DFT results

B3 BeS
functional: DD-r2SCANH
calculated Eg: 4.78 eV
observed: band gap = 5.5 eV

Ni6Mo2P3 (Pmmn, orthorhombic)
functional: r2SCAN
volume per atom: 11.5 Å3/atom

Ni2ScGe3 (I4/mmm, tetragonal), face: (0 0 1), rich: Ge
functional: r2SCAN
surface energy of the most stable (001) termination in the Ge-rich limit: 1.01 J m⁻²
work function of the most stable (001) termination in the Ge-rich limit: 4.84 eV

Ga7Cu8BO16 (P1, triclinic)
functional: r2SCAN
volume per atom: 11.5 Å3/atom

MnLaSb3 (Pbcm, orthorhombic)
functional: r2SCAN+rVV10
shear modulus G: 38 GPa
tensile modulus: 96 GPa

Ce3GeO8 (I-42m, tetragonal)
functional: HSE06
calculated minimum direct band gap: 3.41 eV

MgLa4Si3O13 (P6_3, hexagonal)
functional: r2SCAN
shear modulus G: 53 GPa
tensile modulus: 141 GPa

(1 0 0) orthorhombic perovskite GaYO3 surface
functional: HSE06, as a correction to r2SCAN
remark: about 0.7 eV less on a face of like energy
EA (HSE06): 1.91 eV
ionization energy of the lowest-energy surface (HSE06): 7.74 eV